cubic Laves phase SrPt₂ / PET-OMat-S (machine-learned potential) / E_form: -0.9 eV/atom
TiSi₂C₃ (space group P6₃mc, hexagonal) / LDA / conduction-band effective mass: 0.86 m_0
BiSbSeTe₂, 2D sheet, 2L, θ = 180°, Te atop Te / PBE+D3(BJ) (remark: doubtful) / ionization potential (IP): 5.4 eV
SnPbSi₂CGe₃ (space group Pmm2, orthorhombic), (1,1) superlattice / PBEsol / average DOS within approximately ±0.4 eV of the Fermi level: 0.311 states/eV per atom
tantalum chromium phosphide TaCrP₂ (space group Imm2, orthorhombic) / PBE / average DOS within approximately ±0.4 eV of the Fermi level: 0.588 states/eV per atom / electron spin polarization in an energy window around E_F: 8.02 %
magnesium chloride MgCl₂, 2D sheet, 2L, θ = 180°, Cl atop Cl / HSEsol / CBM depth below vacuum: 2.0 eV
SnCl4 (space group P2/c) / r2SCAN+D3(BJ) (remark: doubtful) / conduction-band effective mass: 0.83 m_0
intermetallic Fe₂CuPtNi₄ (space group P2/m, monoclinic), (1,1) superlattice / LAK / average DOS within approximately ±0.4 eV of the Fermi level: 0.730 states/eV per atom / electron spin polarization in an energy window around E_F: -65.02 % / maximum atom-resolved spin moment: 3.199 Bohr magnetons